crystal & case & theory & remark & result \\
\hline
bulk GaP (F-43m) in which Si substitutes for 6.25% of the Ga (N_Si = 1.5×10²¹ cm⁻³) & periodic array of neutral dopants, at the undoped r2SCAN lattice, no spin-orbit coupling & LAK on r2SCAN geometries & not checked against measurements & height of the L valley above the bottom of the conduction band in the pure host 0.234 eV; doping-induced shift of the L valley relative to the conduction band edge -0.070 eV; Γ-valley offset from the conduction band edge in the undoped material 0.657 eV; dopant-induced change in the offset of the zone-center conduction valley from the band edge 0.043 eV \\
bulk ZnTe (F-43m) in which Sb substitutes for 6.25% of the Te (N_Sb = 1.1×10²¹ cm⁻³) & periodic array of neutral dopants, at the undoped r2SCAN+rVV10 lattice, no spin-orbit coupling & HSE06 on r2SCAN geometries & not checked against measurements & height of the L valley above the bottom of the conduction band in the pure host 0.398 eV; doping-induced shift of the L valley relative to the conduction band edge -0.031 eV \\
bulk GaP (F-43m) in which Si substitutes for 6.25% of the P (N_Si = 1.5×10²¹ cm⁻³) & periodic array of neutral dopants, at the undoped r2SCAN lattice, no spin-orbit coupling & LAK on r2SCAN geometries & not checked against measurements & height of the L valley above the bottom of the conduction band in the pure host 0.234 eV; doping-induced shift of the L valley relative to the conduction band edge 0.014 eV; Γ-valley offset from the conduction band edge in the undoped material 0.657 eV; dopant-induced change in the offset of the zone-center conduction valley from the band edge 0.100 eV \\